Relaxed structures from a DFT study of ScCp2Cl adsorbed on Al/Sc-terminated Al3Sc(111) precovered with 10.3 H per nm²

They can include metastable forms and reference structures, such as a clean host or a free molecule. Learned potentials proposed many of the starting structures, and made any amorphous part.

A slab (Al84C10ClH31Sc29), relaxed in rev-vdW-DF2 with the first 56 atoms held:
155
Lattice="15.3199 0 0 -7.66 13.2674 0 0 0 27.5" pbc="T T F"
Sc 0 0 6
Al 7.66 0 6
Al 2.736 0.948 6
Al 10.396 0.948 6
Sc 5.471 1.895 6
Al 13.131 1.895 6
Al 0.547 2.843 6
Al 8.207 2.843 6
Al 3.283 3.791 6
Sc 10.943 3.791 6
Al -1.641 4.738 6
Al 6.019 4.738 6
Sc 1.094 5.686 6
Al 8.754 5.686 6
Al -3.83 6.634 6
Al 3.83 6.634 6
Al -1.094 7.581 6
Sc 6.566 7.581 6
Al 1.641 8.529 6
Al 9.301 8.529 6
Sc -3.283 9.477 6
Al 4.377 9.477 6
Al -0.547 10.424 6
Al 7.113 10.424 6
Al -5.471 11.372 6
Sc 2.189 11.372 6
Al -2.736 12.32 6
Al 4.924 12.32 6
Al 6.019 0.316 8.364
Al 13.678 0.316 8.364
Al 1.094 1.264 8.364
Sc 8.754 1.264 8.364
Al 3.83 2.211 8.364
Al 11.49 2.211 8.364
Sc -1.094 3.159 8.364
Al 6.566 3.159 8.364
Al 1.641 4.107 8.364
Al 9.301 4.107 8.364
Sc 4.377 5.054 8.364
Al 12.037 5.054 8.364
Al -0.547 6.002 8.364
Al 7.113 6.002 8.364
Al 2.189 6.95 8.364
Sc 9.848 6.95 8.364
Al -2.736 7.897 8.364
Al 4.924 7.897 8.364
Sc 0 8.845 8.364
Al 7.66 8.845 8.364
Al -4.924 9.793 8.364
Al 2.736 9.793 8.364
Al -2.189 10.74 8.364
Sc 5.471 10.74 8.364
Al 0.547 11.688 8.364
Al 8.207 11.688 8.364
Sc -4.377 12.636 8.364
Al 3.283 12.636 8.364
Sc 12.042 0.641 10.731
Al -0.535 1.562 10.746
Al 7.081 1.577 10.748
Al 9.854 2.536 10.73
Al 4.917 3.465 10.745
Al 12.548 3.481 10.723
Sc 7.651 4.416 10.728
Al 10.386 5.352 10.744
Sc -2.209 6.326 10.699
Al 5.468 6.32 10.747
Al 8.182 7.264 10.736
Al -4.367 8.228 10.729
Sc 3.291 8.235 10.708
Al 6.034 9.141 10.735
Al 1.11 10.12 10.732
Sc 8.761 10.105 10.744
Al -3.818 11.02 10.728
Al 3.813 11.069 10.738
Sc -1.083 11.991 10.708
Al 6.577 12.011 10.742
Al 1.651 12.939 10.745
Al -6.043 12.951 10.74
Al 4.376 0.631 10.764
Sc 2.181 2.531 10.791
Al 0.014 4.449 10.848
Al 2.702 5.39 10.784
Al 0.566 7.216 10.803
Al -1.643 9.151 10.752
Al -1.701 4.74 13.031
Al 7.666 0.004 13.094
Al 10.351 0.961 13.118
Al 13.157 1.923 13.083
Al 8.208 2.8 13.12
Sc 10.91 3.78 13.127
Al 3.335 3.885 13.062
Al 5.987 4.721 13.122
Al 8.756 5.701 13.107
Al 3.844 6.609 13.095
Al 11.448 6.637 13.09
Al -1.091 7.572 13.091
Sc 6.569 7.581 13.136
Al 9.317 8.475 13.137
Al 1.591 8.554 13.102
Sc -3.293 9.453 13.134
Al 4.403 9.506 13.106
Al -0.532 10.396 13.089
Al 7.073 10.422 13.122
Al -5.427 11.4 13.13
Sc 2.191 11.376 13.136
Al -2.726 12.262 13.057
Al 4.931 12.29 13.115
Sc 7.65 13.24 13.141
Al 2.743 0.884 13.16
Sc 5.455 1.861 13.153
Al 0.494 2.804 13.242
Sc 1.076 5.657 13.584
H 2.365 7.181 14.029
H 6.046 0.13 14.132
H 11.549 2.079 14.139
H 12.046 5.193 14.128
H -0.879 5.918 14.129
H 4.781 7.894 14.142
H 2.813 9.668 14.138
H -2.054 10.793 14.142
H 0.417 11.758 14.149
H 3.353 12.772 14.145
H 13.523 0.275 14.166
H 1.175 1.26 14.194
H 6.678 3.225 14.163
H 9.16 4.199 14.16
H 7.104 5.846 14.157
H -2.646 7.769 14.154
H 7.761 8.948 14.155
H -5.065 9.819 14.166
H 8.223 11.524 14.16
H 3.82 1.538 14.329
H 0.771 3.762 14.709
H 13.369 3.056 15.591
H 3.765 3.675 15.805
Cl 1.171 6.183 16.137
H 2.557 1.301 16.292
H -1.816 5.574 16.528
C -1.602 3.35 16.578
C 3.239 3.395 16.717
Sc 0.799 3.85 16.941
C 2.606 2.148 16.973
C -1.549 4.673 17.075
H 14.25 1.388 17.517
C -1.137 2.472 17.592
C 3.082 4.21 17.862
H 3.439 5.231 17.969
C 2.062 2.195 18.277
C -1.05 4.617 18.403
C -0.815 3.258 18.727
H 1.517 1.393 18.768
C 2.344 3.476 18.825
H -0.876 5.471 19.055
H -0.442 2.886 19.677
H 2.061 3.827 19.815

A slab (Al84C10ClH31Sc29), relaxed in rev-vdW-DF2 with the first 56 atoms held:
155
Lattice="15.3199 0 0 -7.66 13.2674 0 0 0 27.5" pbc="T T F"
Sc 0 0 6
Al 7.66 0 6
Al 2.736 0.948 6
Al 10.396 0.948 6
Sc 5.471 1.895 6
Al 13.131 1.895 6
Al 0.547 2.843 6
Al 8.207 2.843 6
Al 3.283 3.791 6
Sc 10.943 3.791 6
Al -1.641 4.738 6
Al 6.019 4.738 6
Sc 1.094 5.686 6
Al 8.754 5.686 6
Al -3.83 6.634 6
Al 3.83 6.634 6
Al -1.094 7.581 6
Sc 6.566 7.581 6
Al 1.641 8.529 6
Al 9.301 8.529 6
Sc -3.283 9.477 6
Al 4.377 9.477 6
Al -0.547 10.424 6
Al 7.113 10.424 6
Al -5.471 11.372 6
Sc 2.189 11.372 6
Al -2.736 12.32 6
Al 4.924 12.32 6
Al 6.019 0.316 8.364
Al 13.678 0.316 8.364
Al 1.094 1.264 8.364
Sc 8.754 1.264 8.364
Al 3.83 2.211 8.364
Al 11.49 2.211 8.364
Sc -1.094 3.159 8.364
Al 6.566 3.159 8.364
Al 1.641 4.107 8.364
Al 9.301 4.107 8.364
Sc 4.377 5.054 8.364
Al 12.037 5.054 8.364
Al -0.547 6.002 8.364
Al 7.113 6.002 8.364
Al 2.189 6.95 8.364
Sc 9.848 6.95 8.364
Al -2.736 7.897 8.364
Al 4.924 7.897 8.364
Sc 0 8.845 8.364
Al 7.66 8.845 8.364
Al -4.924 9.793 8.364
Al 2.736 9.793 8.364
Al -2.189 10.74 8.364
Sc 5.471 10.74 8.364
Al 0.547 11.688 8.364
Al 8.207 11.688 8.364
Sc -4.377 12.636 8.364
Al 3.283 12.636 8.364
Al 4.386 0.644 10.743
Sc 12.045 0.615 10.696
Al -0.532 1.548 10.724
Al 7.096 1.589 10.731
Sc 2.182 2.529 10.732
Al 4.926 3.455 10.737
Al 0.015 4.444 10.741
Sc 7.639 4.423 10.707
Al 2.728 5.378 10.747
Al 5.485 6.342 10.733
Al 0.565 7.247 10.741
Al 8.212 7.265 10.749
Al -4.362 8.214 10.743
Sc 3.287 8.225 10.741
Al 6.037 9.144 10.736
Al 1.123 10.138 10.725
Sc 8.768 10.109 10.731
Al 3.815 11.06 10.731
Sc -1.084 12.022 10.706
Al 6.59 12.005 10.741
Al -6.029 12.953 10.73
Al 9.883 2.568 10.8
Al 12.555 3.476 10.849
Al 10.399 5.333 10.785
Sc -2.183 6.312 10.798
Al -1.639 9.161 10.765
Al -3.809 11.034 10.751
Al 1.656 12.956 10.751
Al 13.161 1.847 13.032
Al 7.681 0.03 13.086
Al 2.749 0.908 13.118
Al 10.401 0.961 13.088
Sc 5.47 1.902 13.134
Al 8.213 2.795 13.098
Al 0.511 2.855 13.08
Al 3.31 3.812 13.117
Al 5.977 4.753 13.107
Sc 1.127 5.694 13.142
Al 8.77 5.715 13.094
Al 3.856 6.612 13.117
Al 11.378 6.641 13.066
Sc 6.567 7.59 13.134
Al 9.336 8.52 13.121
Al 1.596 8.559 13.125
Al 4.418 9.518 13.135
Al 7.096 10.423 13.11
Al -0.5 10.47 13.054
Al -5.429 11.402 13.126
Sc 2.216 11.38 13.133
Al -2.74 12.328 13.089
Al 4.945 12.289 13.086
Sc -7.633 13.248 13.126
Al -1.573 4.717 13.248
Al -1.04 7.617 13.166
Sc -3.242 9.485 13.156
Sc 10.98 3.796 13.578
H 9.015 4.148 14.027
H 6.03 0.174 14.142
H 13.558 0.272 14.127
H 1.171 1.396 14.137
H 11.722 1.968 14.12
H 6.643 3.291 14.137
H 7.205 5.893 14.142
H -2.039 10.868 14.127
H 0.441 11.79 14.146
H 3.358 12.78 14.145
H 3.683 2.202 14.151
H 1.782 4.008 14.168
H -0.572 6.087 14.207
H 2.328 7.05 14.156
H 4.79 7.943 14.16
H 7.8 8.924 14.156
H 2.793 9.665 14.159
H -5.027 9.89 14.172
H 8.201 11.524 14.157
H -2.124 8.248 14.337
H -2.544 4.486 14.709
H -0.453 2.577 15.628
H -3.93 7.132 15.799
Cl 10.483 3.609 16.133
H -1.281 7.259 16.339
H 12.599 1.347 16.397
C -0.939 2.682 16.595
C -3.445 6.806 16.717
Sc 12.686 4.46 16.939
C 13.199 2.021 17.003
C -2.053 6.874 17.002
C -0.488 3.495 17.668
H 0.402 4.121 17.665
C 11.223 6.257 17.845
H 10.157 6.06 17.93
C 12.915 2.422 18.334
C -1.851 6.369 18.307
C -1.389 3.318 18.75
C -3.114 5.973 18.826
H -0.895 6.291 18.818
H 12.06 2.103 18.927
H -1.318 3.793 19.724
H 12.023 5.547 19.81

A slab (Al84C10ClH31Sc29), relaxed in rev-vdW-DF2 with the first 56 atoms held:
155
Lattice="15.3199 0 0 -7.66 13.2674 0 0 0 27.5" pbc="T T F"
Sc 0 0 6
Al 7.66 0 6
Al 2.736 0.948 6
Al 10.396 0.948 6
Sc 5.471 1.895 6
Al 13.131 1.895 6
Al 0.547 2.843 6
Al 8.207 2.843 6
Al 3.283 3.791 6
Sc 10.943 3.791 6
Al -1.641 4.738 6
Al 6.019 4.738 6
Sc 1.094 5.686 6
Al 8.754 5.686 6
Al -3.83 6.634 6
Al 3.83 6.634 6
Al -1.094 7.581 6
Sc 6.566 7.581 6
Al 1.641 8.529 6
Al 9.301 8.529 6
Sc -3.283 9.477 6
Al 4.377 9.477 6
Al -0.547 10.424 6
Al 7.113 10.424 6
Al -5.471 11.372 6
Sc 2.189 11.372 6
Al -2.736 12.32 6
Al 4.924 12.32 6
Al 6.019 0.316 8.364
Al 13.678 0.316 8.364
Al 1.094 1.264 8.364
Sc 8.754 1.264 8.364
Al 3.83 2.211 8.364
Al 11.49 2.211 8.364
Sc -1.094 3.159 8.364
Al 6.566 3.159 8.364
Al 1.641 4.107 8.364
Al 9.301 4.107 8.364
Sc 4.377 5.054 8.364
Al 12.037 5.054 8.364
Al -0.547 6.002 8.364
Al 7.113 6.002 8.364
Al 2.189 6.95 8.364
Sc 9.848 6.95 8.364
Al -2.736 7.897 8.364
Al 4.924 7.897 8.364
Sc 0 8.845 8.364
Al 7.66 8.845 8.364
Al -4.924 9.793 8.364
Al 2.736 9.793 8.364
Al -2.189 10.74 8.364
Sc 5.471 10.74 8.364
Al 0.547 11.688 8.364
Al 8.207 11.688 8.364
Sc -4.377 12.636 8.364
Al 3.283 12.636 8.364
Sc 12.035 0.61 10.694
Al -0.535 1.556 10.731
Al 7.098 1.585 10.739
Al 4.931 3.453 10.737
Sc 7.644 4.43 10.72
Al 0.02 4.45 10.717
Al 5.494 6.349 10.726
Al 8.205 7.269 10.739
Sc 3.293 8.232 10.713
Al -1.658 9.158 10.735
Al 6.04 9.152 10.736
Al 1.108 10.127 10.734
Sc 8.767 10.114 10.725
Al -3.816 11.037 10.738
Al 3.807 11.061 10.731
Sc -1.091 12.005 10.73
Al 6.586 12.011 10.732
Al 1.644 12.947 10.75
Al -6.03 12.959 10.732
Al 4.382 0.646 10.755
Sc 2.182 2.543 10.753
Al 9.875 2.562 10.8
Al 12.557 3.47 10.846
Al 10.403 5.324 10.777
Al 2.736 5.38 10.764
Sc -2.179 6.295 10.779
Al 0.562 7.252 10.76
Al -4.359 8.202 10.764
Al 13.135 1.838 13.02
Al 7.683 0.025 13.106
Al 2.734 0.915 13.141
Al 10.392 0.958 13.091
Sc 5.473 1.899 13.144
Al 0.464 2.838 13.064
Al 8.213 2.79 13.108
Al 5.953 4.755 13.118
Al 8.796 5.755 13.127
Al 3.867 6.662 13.06
Al 11.439 6.672 13.101
Al -1.054 7.634 13.136
Sc 6.581 7.59 13.129
Al 9.319 8.532 13.1
Al 1.641 8.55 13.093
Sc -3.266 9.508 13.131
Al 4.404 9.508 13.101
Al -0.521 10.4 13.117
Al 7.09 10.427 13.103
Al -5.436 11.407 13.121
Sc 2.196 11.377 13.135
Al -2.755 12.33 13.11
Al 4.935 12.283 13.091
Sc 7.673 13.235 13.125
Al 3.309 3.814 13.157
Al -1.569 4.71 13.241
Sc 1.132 5.685 13.161
Sc 10.975 3.814 13.562
H 9.014 4.167 14.02
H 13.544 0.278 14.126
H 1.146 1.378 14.14
H 11.7 1.971 14.119
H 6.668 3.277 14.137
H 7.187 5.883 14.138
H 2.308 7.091 14.13
H -2.679 7.822 14.113
H 4.801 7.955 14.147
H 7.751 8.973 14.15
H 3.376 12.751 14.142
H 6.035 0.171 14.151
H 3.688 2.147 14.169
H -0.553 6.245 14.226
H 2.787 9.664 14.15
H -5.055 9.834 14.156
H -2.081 10.867 14.158
H 8.236 11.531 14.151
H 0.42 11.746 14.159
H 2.175 4.354 14.359
H -2.548 4.515 14.708
H -0.771 2.39 15.515
H 10.967 6.995 15.96
Cl 10.474 3.596 16.121
H -1.679 7.396 16.148
C -1.095 2.614 16.528
H 12.401 1.345 16.75
C -3.721 6.747 16.81
Sc 12.655 4.486 16.936
C -2.318 6.95 16.906
C 13.107 2.05 17.183
H 0.441 4.094 17.215
C -0.454 3.511 17.427
C 11.161 6.155 18.02
H 10.14 5.857 18.247
C -1.892 6.482 18.171
C 13.047 2.6 18.491
H -0.872 6.503 18.546
C -1.172 3.481 18.646
C -3.032 5.986 18.86
H 12.294 2.377 19.244
H -0.934 4.043 19.545
H -3.042 5.561 19.861

A slab (Al84C10ClH31Sc29), relaxed in rev-vdW-DF2 with the first 56 atoms held:
155
Lattice="15.3199 0 0 -7.66 13.2674 0 0 0 27.5" pbc="T T F"
Sc 0 0 6
Al 7.66 0 6
Al 2.736 0.948 6
Al 10.396 0.948 6
Sc 5.471 1.895 6
Al 13.131 1.895 6
Al 0.547 2.843 6
Al 8.207 2.843 6
Al 3.283 3.791 6
Sc 10.943 3.791 6
Al -1.641 4.738 6
Al 6.019 4.738 6
Sc 1.094 5.686 6
Al 8.754 5.686 6
Al -3.83 6.634 6
Al 3.83 6.634 6
Al -1.094 7.581 6
Sc 6.566 7.581 6
Al 1.641 8.529 6
Al 9.301 8.529 6
Sc -3.283 9.477 6
Al 4.377 9.477 6
Al -0.547 10.424 6
Al 7.113 10.424 6
Al -5.471 11.372 6
Sc 2.189 11.372 6
Al -2.736 12.32 6
Al 4.924 12.32 6
Al 6.019 0.316 8.364
Al 13.678 0.316 8.364
Al 1.094 1.264 8.364
Sc 8.754 1.264 8.364
Al 3.83 2.211 8.364
Al 11.49 2.211 8.364
Sc -1.094 3.159 8.364
Al 6.566 3.159 8.364
Al 1.641 4.107 8.364
Al 9.301 4.107 8.364
Sc 4.377 5.054 8.364
Al 12.037 5.054 8.364
Al -0.547 6.002 8.364
Al 7.113 6.002 8.364
Al 2.189 6.95 8.364
Sc 9.848 6.95 8.364
Al -2.736 7.897 8.364
Al 4.924 7.897 8.364
Sc 0 8.845 8.364
Al 7.66 8.845 8.364
Al -4.924 9.793 8.364
Al 2.736 9.793 8.364
Al -2.189 10.74 8.364
Sc 5.471 10.74 8.364
Al 0.547 11.688 8.364
Al 8.207 11.688 8.364
Sc -4.377 12.636 8.364
Al 3.283 12.636 8.364
Al 4.382 0.641 10.746
Sc 12.044 0.64 10.732
Al -0.536 1.56 10.74
Al 7.086 1.579 10.739
Al 9.857 2.536 10.731
Al 12.551 3.482 10.723
Sc 7.653 4.417 10.728
Al 10.389 5.352 10.741
Sc -2.208 6.329 10.698
Al 5.472 6.323 10.744
Al 8.185 7.264 10.738
Al -4.366 8.23 10.732
Sc 3.293 8.23 10.71
Al 6.033 9.14 10.737
Al 1.109 10.12 10.736
Sc 8.76 10.104 10.737
Al -3.819 11.031 10.736
Al 3.813 11.068 10.741
Sc -1.089 11.998 10.723
Al 6.579 12.012 10.741
Al 1.651 12.938 10.748
Al -6.039 12.953 10.744
Sc 2.176 2.534 10.777
Al 4.912 3.468 10.756
Al 0.015 4.452 10.846
Al 2.697 5.39 10.781
Al 0.566 7.221 10.804
Al -1.646 9.159 10.751
Al -1.694 4.745 13.028
Al 7.675 0.011 13.11
Al 2.761 0.88 13.138
Al 10.359 0.958 13.118
Sc 5.477 1.865 13.136
Al 13.167 1.925 13.083
Al 8.215 2.8 13.118
Al 3.336 3.848 13.081
Sc 10.917 3.781 13.126
Al 5.998 4.725 13.117
Al 8.761 5.7 13.107
Al 3.855 6.59 13.108
Al 11.449 6.639 13.091
Al -1.09 7.576 13.093
Sc 6.567 7.578 13.137
Al 9.315 8.483 13.126
Al 1.593 8.553 13.101
Sc -3.289 9.462 13.137
Al 4.402 9.505 13.107
Al -0.534 10.392 13.105
Al 7.078 10.42 13.113
Al -5.437 11.385 13.125
Sc 2.191 11.376 13.139
Al -2.748 12.289 13.094
Al 4.937 12.288 13.12
Sc 7.657 13.244 13.141
Al 0.506 2.805 13.234
Sc 1.089 5.652 13.577
H 2.375 7.176 14.025
H 11.556 2.079 14.139
H 12.058 5.192 14.125
H -0.868 5.94 14.121
H 4.782 7.903 14.143
H 2.81 9.665 14.14
H 3.36 12.768 14.146
H 6.042 0.148 14.155
H 13.53 0.264 14.168
H 1.232 1.238 14.187
H 3.747 1.907 14.201
H 6.667 3.245 14.156
H 9.16 4.175 14.156
H 7.135 5.854 14.158
H -2.669 7.763 14.152
H 7.755 8.951 14.153
H -5.064 9.815 14.166
H -2.07 10.813 14.153
H 8.252 11.534 14.159
H 0.414 11.748 14.156
H 0.766 3.758 14.715
H 13.375 3.038 15.583
H 3.78 3.769 15.887
Cl 1.179 6.196 16.132
H 2.597 1.364 16.283
H -1.825 5.583 16.452
C -1.611 3.361 16.566
C 3.238 3.455 16.777
Sc 0.784 3.874 16.945
C 2.616 2.194 16.985
C -1.565 4.698 17.027
H 14.234 1.427 17.566
C -1.158 2.513 17.611
C 3.038 4.238 17.938
H 3.378 5.261 18.081
C 2.033 2.202 18.273
C -1.082 4.68 18.361
H 1.486 1.381 18.73
C -0.85 3.331 18.727
C 2.285 3.471 18.862
H -0.915 5.552 18.991
H -0.487 2.984 19.69
H 1.972 3.793 19.852

A slab (Al84C10ClH31Sc29), relaxed in rev-vdW-DF2 with the first 56 atoms held:
155
Lattice="15.3199 0 0 -7.66 13.2674 0 0 0 27.5" pbc="T T F"
Sc 0 0 6
Al 7.66 0 6
Al 2.736 0.948 6
Al 10.396 0.948 6
Sc 5.471 1.895 6
Al 13.131 1.895 6
Al 0.547 2.843 6
Al 8.207 2.843 6
Al 3.283 3.791 6
Sc 10.943 3.791 6
Al -1.641 4.738 6
Al 6.019 4.738 6
Sc 1.094 5.686 6
Al 8.754 5.686 6
Al -3.83 6.634 6
Al 3.83 6.634 6
Al -1.094 7.581 6
Sc 6.566 7.581 6
Al 1.641 8.529 6
Al 9.301 8.529 6
Sc -3.283 9.477 6
Al 4.377 9.477 6
Al -0.547 10.424 6
Al 7.113 10.424 6
Al -5.471 11.372 6
Sc 2.189 11.372 6
Al -2.736 12.32 6
Al 4.924 12.32 6
Al 6.019 0.316 8.364
Al 13.678 0.316 8.364
Al 1.094 1.264 8.364
Sc 8.754 1.264 8.364
Al 3.83 2.211 8.364
Al 11.49 2.211 8.364
Sc -1.094 3.159 8.364
Al 6.566 3.159 8.364
Al 1.641 4.107 8.364
Al 9.301 4.107 8.364
Sc 4.377 5.054 8.364
Al 12.037 5.054 8.364
Al -0.547 6.002 8.364
Al 7.113 6.002 8.364
Al 2.189 6.95 8.364
Sc 9.848 6.95 8.364
Al -2.736 7.897 8.364
Al 4.924 7.897 8.364
Sc 0 8.845 8.364
Al 7.66 8.845 8.364
Al -4.924 9.793 8.364
Al 2.736 9.793 8.364
Al -2.189 10.74 8.364
Sc 5.471 10.74 8.364
Al 0.547 11.688 8.364
Al 8.207 11.688 8.364
Sc -4.377 12.636 8.364
Al 3.283 12.636 8.364
Sc 12.036 0.634 10.735
Al -0.541 1.562 10.744
Sc 2.185 2.529 10.729
Al 9.862 2.543 10.74
Al 12.568 3.48 10.745
Al 0.013 4.44 10.739
Sc 7.665 4.43 10.723
Al 2.719 5.376 10.744
Al 10.407 5.354 10.742
Sc -2.187 6.321 10.734
Al 5.485 6.333 10.74
Al 0.556 7.25 10.745
Al 8.189 7.274 10.743
Al -4.364 8.228 10.741
Sc 3.286 8.215 10.735
Al 6.027 9.147 10.745
Al -1.66 9.165 10.742
Al 1.11 10.123 10.741
Sc 8.755 10.113 10.733
Al -3.824 11.04 10.743
Al 3.812 11.061 10.744
Sc -1.093 12.002 10.728
Al 6.577 12.018 10.743
Al 1.649 12.935 10.743
Al -6.038 12.956 10.741
Al 4.392 0.649 10.764
Al 7.09 1.588 10.764
Al 4.936 3.454 10.764
Al 7.689 0.022 13.102
Sc 15.317 0.002 13.144
Al 2.737 0.91 13.112
Al 10.366 0.958 13.122
Al 13.151 1.921 13.12
Al 8.229 2.816 13.111
Al 0.51 2.855 13.116
Al 3.298 3.825 13.102
Sc 10.944 3.795 13.143
Al -1.628 4.711 13.12
Al 5.982 4.76 13.114
Sc 1.093 5.69 13.144
Al 8.775 5.712 13.114
Al 3.841 6.612 13.121
Al 11.454 6.644 13.12
Al -1.073 7.609 13.122
Sc 6.565 7.586 13.144
Al 1.609 8.539 13.12
Al 9.312 8.502 13.116
Sc -3.283 9.477 13.144
Al 4.397 9.505 13.123
Al -0.536 10.395 13.114
Al 7.079 10.434 13.119
Al -5.458 11.391 13.118
Sc 2.189 11.374 13.144
Al -2.777 12.319 13.111
Al 4.934 12.292 13.121
Sc 5.47 1.897 13.24
H 6.084 0.119 14.114
H 3.622 2.249 14.115
H 6.701 3.322 14.076
H 13.537 0.35 14.165
H 1.179 1.384 14.159
H 11.544 2.082 14.165
H 1.698 3.978 14.163
H 9.167 4.146 14.16
H 12.132 5.169 14.157
H 7.173 5.877 14.155
H -0.686 6.043 14.165
H 2.282 7.064 14.162
H -2.693 7.761 14.16
H 4.787 7.943 14.169
H 7.755 8.959 14.155
H 2.776 9.658 14.163
H -5.066 9.825 14.164
H -2.101 10.859 14.158
H 8.243 11.551 14.163
H 0.407 11.722 14.166
H 3.373 12.751 14.164
H 4.845 1.193 16.062
C 5.541 1.995 16.303
H 7.505 0.925 16.46
H 4.198 3.784 16.47
C 6.934 1.847 16.556
C 5.195 3.352 16.56
C 7.447 3.117 16.932
C 6.376 4.045 16.928
H 8.48 3.342 17.188
H 6.445 5.096 17.198
H -2.307 12.656 17.924
H 3.156 0.913 18.291
Sc 5.895 2.389 18.734
C 5.154 0.031 18.779
C 4.003 0.836 18.97
C 6.009 0.22 19.897
H -0.684 13.012 20.049
C 4.141 1.509 20.215
Cl 6.704 4.046 20.2
H 3.43 2.208 20.651
C 5.376 1.123 20.79
H 5.786 1.492 21.725
